Computed values

vdW-DF2 predicts that Y(EtCp)3 adsorbed on bare Cu(111) (adsorbed without dissociation, 0.67/nm²) (remark: the same calculation in r2SCAN+rVV10 missed its lab check) has an Ead (negative values indicate attraction to the surface) of -0.85 eV.